the gas-phase dissociation TaClBr⁺ → TaCl⁺ + Br / ωB97M-V//ωB97X-D3(BJ) (remark: not checked against measurements) / dissociation energy at 0 K 4.12 eV
gas-phase reaction RuH(CO)4⁻ → Ru(CO)4 + H⁻ / ωB97M-V//ωB97X-D3(BJ) (remark: not checked against measurements) / dissociation energy at 0 K 4.07 eV
RuOBr + O⁺ dissociation channel of isolated RuO2Br⁺ / ωB97M-V//ωB97X-D3(BJ) (remark: not checked against measurements; unsure, as CCSD(T) disagrees; a ground state's spin is unsure) / dissociation energy at 0 K 8.01 eV
the gas-phase dissociation BMe(OMe)⁺ → BMe⁺ + OCH3 / ωB97M-V//ωB97X-D3(BJ) (remark: not checked against measurements) / dissociation energy at 0 K 7.76 eV
formation of the AlCl2⁻ product ion from gas-phase AlCl2(OH)⁻ by OH loss / ωB97M-V//ωB97X-D3(BJ) (remark: not checked against measurements) / dissociation energy at 0 K 3.83 eV
the gas-phase dissociation WO2I⁺ → WOI + O⁺ / ωB97M-V//ωB97X-D3(BJ) (remark: not checked against measurements) / dissociation energy at 0 K 11.52 eV
the gas-phase dissociation Nb(NtBu)(NEt2)3⁻ → Nb(NEt2)3 + NtBu⁻ / ωB97M-V//ωB97X-D3(BJ) (remark: not checked against measurements) / dissociation energy at 0 K 5.40 eV
WCl2 + H⁺ dissociation channel of isolated WHCl2⁺ / ωB97M-V//ωB97X-D3(BJ) (remark: not checked against measurements; a ground state's spin is unsure) / dissociation energy at 0 K 8.29 eV
gas-phase dissociation iPr-amd⁺ (rearranged) → CH3CNCH(CH3)2 + NiPr⁺ (rearranged), parent molecule: the neutral radical of the N,N'-diisopropylacetamidinato ligand / ωB97M-V//ωB97X-D3(BJ) (remark: not checked against measurements) / dissociation energy at 0 K 4.38 eV
gas-phase dissociation Ir(iPr-amd)(CO)⁻ → Ir(CO)⁻ + iPr-amd, iPr-amd: N,N'-diisopropylacetamidinato / ωB97M-V//ωB97X-D3(BJ) (remark: not checked against measurements) / dissociation energy at 0 K 3.89 eV
bond cleavage in gaseous WH5⁻ yielding WH4⁻ and a neutral H atom / ωB97M-V//ωB97X-D3(BJ) (remark: not checked against measurements) / dissociation energy at 0 K 2.81 eV
gas-phase reaction InCl3⁻ → InCl2 + Cl⁻ / ωB97M-V//ωB97X-D3(BJ) (remark: not checked against measurements) / dissociation energy at 0 K 2.53 eV
gas-phase dissociation Nb(NtBu)Br⁻ → NbBr + NtBu⁻ / ωB97M-V//ωB97X-D3(BJ) (remark: not checked against measurements) / dissociation energy at 0 K 6.51 eV
gas-phase dissociation TiCpBr2⁻ → TiBr2⁻ + Cp / ωB97M-V//ωB97X-D3(BJ) (remark: not checked against measurements; a ground state's spin is unsure) / dissociation energy at 0 K 4.27 eV
bond cleavage in gaseous MoO2Cl(OH)⁻ yielding MoOCl(OH)⁻ and a neutral O atom / ωB97M-V//ωB97X-D3(BJ) (remark: not checked against measurements; unsure, as CCSD(T) disagrees) / dissociation energy at 0 K 6.52 eV
the gas-phase dissociation Bi(OMe)⁺ → Bi + OCH3⁺ (rearranged) / ωB97M-V//ωB97X-D3(BJ) (remark: not checked against measurements) / dissociation energy at 0 K 1.75 eV